When tetragonal Sr2MgO2F2 (I4/mmm) is calculated with r2SCAN, the pressure coefficient of the mean refractive index is 2.44 10⁻³ per GPa, the maximum stress-optic constant C is 1.72 per TPa, the max. AOFM for longitudinal acoustic waves is 0.42 10⁻¹⁵ s³/kg and the maximum Brillouin figure of merit n⁷p²/(ρv) is 24.2 10⁻⁹ m² s/kg. We ran r2SCAN+rVV10 on tetragonal Rb2CaH4 (I4/mmm) and found that its pressure coefficient of the mean refractive index is 14.29 10⁻³ per GPa, its maximum stress-optic constant C is 4.3 per TPa, its max. AOFM for longitudinal acoustic waves is 2.82 10⁻¹⁵ s³/kg and its maximum Brillouin figure of merit n⁷p²/(ρv) is 86.1 10⁻⁹ m² s/kg. We ran r2SCAN+rVV10 on KCl3 (P-3c1) and found that its pressure coefficient of the mean refractive index is 55.51 10⁻³ per GPa, its maximum stress-optic constant C is 32.6 per TPa, its max. AOFM for longitudinal acoustic waves is 66.28 10⁻¹⁵ s³/kg and its maximum Brillouin figure of merit n⁷p²/(ρv) is 764.3 10⁻⁹ m² s/kg. When tetragonal KF2 (I4/mmm) is calculated with r2SCAN+rVV10, the pressure coefficient of the mean refractive index is 28.71 10⁻³ per GPa, the max. AOFM for longitudinal acoustic waves is 49.96 10⁻¹⁵ s³/kg and the maximum Brillouin figure of merit n⁷p²/(ρv) is 1280 10⁻⁹ m² s/kg. We ran r2SCAN+rVV10 on tetragonal Ba2ScHO3 (I4mm) and found that its pressure coefficient of the mean refractive index is 4.89 10⁻³ per GPa, its maximum stress-optic constant C is 4.58 per TPa, its max. AOFM for longitudinal acoustic waves is 3.82 10⁻¹⁵ s³/kg and its maximum Brillouin figure of merit n⁷p²/(ρv) is 87.0 10⁻⁹ m² s/kg. When monoclinic barium tellurite (P21/m) is calculated with r2SCAN+rVV10, the pressure coefficient of the mean refractive index is 15.58 10⁻³ per GPa, the maximum stress-optic constant C is 24.4 per TPa, the max. AOFM for longitudinal acoustic waves is 49.33 10⁻¹⁵ s³/kg and the maximum Brillouin figure of merit n⁷p²/(ρv) is 510 10⁻⁹ m² s/kg. When rhombohedral Ba2NI (R-3m) is calculated with r2SCAN+rVV10, the pressure coefficient of the mean refractive index is 16.73 10⁻³ per GPa, the maximum stress-optic constant C is 55 per TPa, the max. AOFM for longitudinal acoustic waves is 24.09 10⁻¹⁵ s³/kg and the maximum Brillouin figure of merit n⁷p²/(ρv) is 810.3 10⁻⁹ m² s/kg. When K2O2 (Cmce) is calculated with r2SCAN+rVV10, the pressure coefficient of the mean refractive index is 5.83 10⁻³ per GPa, the maximum stress-optic constant C is 7.8 per TPa, the max. AOFM for longitudinal acoustic waves is 1.71 10⁻¹⁵ s³/kg and the maximum Brillouin figure of merit n⁷p²/(ρv) is 47.3 10⁻⁹ m² s/kg. When hexagonal NaSnN (P63mc) is calculated with r2SCAN, the pressure coefficient of the mean refractive index is -0.35 10⁻³ per GPa, the maximum stress-optic constant C is 20.26 per TPa, the max. AOFM for longitudinal acoustic waves is 6.57 10⁻¹⁵ s³/kg and the maximum Brillouin figure of merit n⁷p²/(ρv) is 278 10⁻⁹ m² s/kg. We ran r2SCAN+rVV10 on TlZnMoO4(OH) (P31) and found that its pressure coefficient of the mean refractive index is 37.99 10⁻³ per GPa, its max. AOFM for longitudinal acoustic waves is 82 10⁻¹⁵ s³/kg and its maximum Brillouin figure of merit n⁷p²/(ρv) is 648 10⁻⁹ m² s/kg. We ran r2SCAN+rVV10 on cubic perovskite caesium calcium iodide and found that its pressure coefficient of the mean refractive index is 31.75 10⁻³ per GPa, its maximum stress-optic constant C is 5.1 per TPa, its max. AOFM for longitudinal acoustic waves is 19.93 10⁻¹⁵ s³/kg and its maximum Brillouin figure of merit n⁷p²/(ρv) is 248.7 10⁻⁹ m² s/kg. We ran r2SCAN+rVV10 on Sr2ZnH6 (Fm-3m) and found that its pressure coefficient of the mean refractive index is 11.32 10⁻³ per GPa, its maximum stress-optic constant C is 13.98 per TPa, its max. AOFM for longitudinal acoustic waves is 6.61 10⁻¹⁵ s³/kg and its maximum Brillouin figure of merit n⁷p²/(ρv) is 378 10⁻⁹ m² s/kg.